compound, space group, case, theory, result
monoclinic TaCsN2O8, C2/m, -, r2SCAN meta-GGA, density 4.608 g/cm³; mean distance to the nearest neighbour 1.555 Å; lattice constant a 7.895 Å; lattice constant b 5.030 Å; lattice constant c 8.587 Å; β of the conventional cell 96.72 °
tetragonal Au2Ni, I4/mmm, -, r2SCAN meta-GGA, density 16.51 g/cm³; mean distance to the nearest neighbour 2.637 Å
orthorhombic AgNiIr2Co2, Amm2, -, GGA-PBEsol, density 14.60 g/cm³; mean distance to the nearest neighbour 2.552 Å; lattice constant a 3.571 Å; lattice constant b 3.768 Å; lattice constant c 11.31 Å; mean distance from the Ir site to its 12 nearest neighbours 2.608 Å
orthorhombic PdHf2P, Cmcm, -, r2SCAN meta-GGA, density 11.07 g/cm³; mean distance to the nearest neighbour 2.571 Å; lattice constant a 3.485 Å; lattice constant b 17.08 Å; lattice constant c 4.981 Å; mean distance from the P site to its 6 nearest neighbours 2.541 Å
cubic CuCoIrNb, F-43m, -, GGA-PBEsol, density 12.67 g/cm³; mean distance to the nearest neighbour 2.589 Å; lattice constant a 5.979 Å; mean distance from the Nb site to its 8 nearest neighbours 2.589 Å
orthorhombic Sb2S2Se, Pnnm, -, GGA-PBEsol, density 4.879 g/cm³; mean distance to the nearest neighbour 2.724 Å; lattice constant a 5.421 Å; lattice constant b 12.29 Å; lattice constant c 3.951 Å; mean distance from the Sb site to its 6 nearest neighbours 2.757 Å
triclinic Ta2W, P-1, -, r2SCAN meta-GGA, density 17.51 g/cm³; mean distance to the nearest neighbour 2.772 Å; lattice constant a 2.840 Å; lattice constant b 5.376 Å; lattice constant c 7.093 Å; mean distance from the Ta site to its 8 nearest neighbours 2.826 Å
hexagonal CoHgS2, P63/mmc, -, r2SCAN meta-GGA, density 7.319 g/cm³; mean distance to the nearest neighbour 2.337 Å; lattice constant a 3.372 Å; lattice constant c 14.91 Å; mean distance from the Hg site to its 2 nearest neighbours 2.609 Å
cubic Sc4P3Bi, Pm-3m, -, r2SCAN meta-GGA, density 4.760 g/cm³; mean distance to the nearest neighbour 2.759 Å; lattice constant a 5.519 Å; mean distance from the Sc site to its 6 nearest neighbours 2.759 Å
Ti6NiAl, Pm-3, +1% biaxial strain in the (001) plane, r2SCAN meta-GGA, density 4.873 g/cm³; mean distance to the nearest neighbour 2.517 Å; shortest distance from Al to its first shell of neighbours 2.809 Å; longest distance from Al to its first shell of neighbours 2.846 Å; strain normal to the (001) plane -0.860 %
LiZrPdTl, P-43m, -, r2SCAN meta-GGA, density 9.477 g/cm³; mean distance to the nearest neighbour 2.733 Å; lattice constant a 6.593 Å; mean distance from the Tl site to its 8 nearest neighbours 2.859 Å
AgAlSTe, P1, P1 order with 58% unlike pairs, r2SCAN meta-GGA, density 4.775 g/cm³; mean distance to the nearest neighbour 2.433 Å; lattice constant a 6.947 Å; lattice constant b 7.094 Å; lattice constant c 8.596 Å